Computed values

Nb5Au [P4/mmm] by HSE06 → average DOS within approximately ±0.2 eV of the Fermi level 0.781 states/eV per atom
NaCa2PO [P4/mmm] by MACE-MPA-0+D3(BJ) (machine-learned potential) → volume per atom 18.6 Å³/atom
LaHgHfAs3 [P21/m] by optB86b-vdW → average DOS within approximately ±0.4 eV of the Fermi level 0.267 states/eV per atom
ZrNbW2C2 [Pm] by r²SCAN+rVV10 → E_f -0.40 eV atom⁻¹
AlBN2 [R3m], -1.5% uniaxial strain along [0001] by PBEsol → calculated electronic band gap 2.89 eV
ordered Cd0.75Zn0.25Se0.75Te0.25 [Cm], at 3 GPa by r²SCAN (remark: without LO-TO splitting) → highest optical phonon frequency at Γ 212 cm⁻¹
LuTi2Ga4 [I4/mmm], +1.2% uniaxial strain along [001] by r²SCAN → average DOS within approximately ±0.2 eV of the Fermi level 0.720 states/eV per atom, strain energy 1.135 meV/atom, axial stress under uniaxial loading (tensile positive) 1.722 GPa
MnNiCu2 [I4/mmm], on the lattice of MnPtCu2 by vdW-DF-cx → magnetic moment per atom 1.08 Bohr magnetons per atom
Pb2BiNbO6 [P4/mmm] by r²SCAN → E_f -1.57 eV atom⁻¹
wurtzite BeS, +0.75% biaxial strain in the (11-20) plane by TASK → calculated direct band gap 6.479 eV
FeCo3Pd2 [P2/m], on the lattice of FeCo3Ni2 by r²SCAN → calculated electronic band gap 0.00 eV
LiAlS2 [R-3m] by HSE06 → calculated direct band gap 4.088 eV
PtTe3 [P4/mmm] by PET-OMAD-S (machine-learned potential) → stiffness matrix element C44 14.44 GPa, Poisson's ratio (Hill) 0.371
Ti2V3Mn [R-3m] by PBEsol → stiffness matrix element C33 262.5 GPa, stiffness matrix element C44 50.10 GPa, Poisson's ratio (Hill) 0.373, polycrystalline longitudinal sound velocity 6.385 km/s, transverse sound velocity vt of the polycrystalline aggregate 2.877 km/s, elastic Debye temperature θD 402.6 K
H2Pb2SOI2 [Cm] by rVV10 → volume per atom 25.2 Å³/atom
ZnAl2SiN4 [Pm] by PBEsol (remark: without LO-TO splitting) → highest optical phonon frequency at Γ 930 cm⁻¹
Ta2Nb2Au [C2/m] by LDA → average DOS within approximately ±0.4 eV of the Fermi level 0.938 states/eV per atom
Mg6ZrS8 [Fm-3m] by r²SCAN → frequency of the lowest Γ-point optical mode (negative values denote imaginary frequencies) 96.60 cm⁻¹, average κL at 300 K 3.658 W/mK, mean phonon thermal conductivity κph at 300 K, excluding phonon-isotope scattering 3.708 W/mK
Cu6SnSb [Fm-3m], on the lattice of Rh6SnSb by r²SCAN → intrinsic resistivity at 300 K 11.0 μΩ·cm
ordered Ga0.5Al0.5Sb [P21/m] by r²SCAN → frequency of the lowest Γ-point optical mode (negative values denote imaginary frequencies) 38.34 cm⁻¹, average κL at 300 K 21.32 W/mK, mean phonon thermal conductivity κph at 300 K, excluding phonon-isotope scattering 21.80 W/mK
ordered GeS1.5Se0.5 [Pm], -2% biaxial strain in the (100) plane by r²SCAN+rVV10 → longest Ge bond length in the first coordination shell 2.498 angstrom, perpendicular strain ε⊥ along the (100) normal 1.250 %
CdHg2ZnS4 [P3m1] by PBEsol (remark: without LO-TO splitting) → highest optical phonon frequency at Γ 317 cm⁻¹
TiVTaC3 [Imm2] by SevenNet-l3i5 (machine-learned potential) → volume per atom 10.2 Å³/atom
chalcopyrite CuBS2, +2% biaxial strain in the (110) plane by PET-OMat-S (machine-learned potential) → strain energy 8.092 meV/atom, mean in-plane stress (negative in compression) 4.499 GPa
RbAsF4 [C2] by PBEsol → mean high-frequency relative permittivity 2.204, isotropically averaged refractive index n(λ → ∞) 1.484
Sc5Co4Cu [P4/mmm] by r²SCAN+rVV10 (remark: doubtful: the cells may be in different spin or electronic states, so their differences needn't come from the stated change) → average DOS within approximately ±0.2 eV of the Fermi level 0.436 states/eV per atom
Ba2HfPtO6 [Fm-3m] by mBJ (remark: doubtful) → electron band mass 0.48 m_e
AuInSn [P4/nmm] by r²SCAN+SOC → E_f -0.07 eV atom⁻¹
BaRh2Sb2 [I4/mmm] by r²SCAN → mass per unit volume 7.785 g cm⁻³, ⟨dNN⟩ 2.797 angstrom, lattice parameter a 4.300 angstrom, cell parameter along the c axis 13.53 angstrom, mean distance between the antimony site and the 4 closest atoms 2.596 angstrom
CuAl3As2Se2 [P-4m2] by PET-OMAD-S (machine-learned potential) → volume per atom 22.0 Å³/atom
RbBrF2 [P63/mmc], -1% biaxial strain in the (0001) plane by HSE06+BSE → EB of the lowest-lying direct exciton 3.631 eV, photon energy of the first optically allowed exciton resonance 3.293 eV
Sn2PbSi5 [P-42m], -0.75% uniaxial strain along [001] by PET-MAD-S 1.6 (machine-learned potential) (remark: without LO-TO splitting) → highest optical phonon frequency at Γ 424 cm⁻¹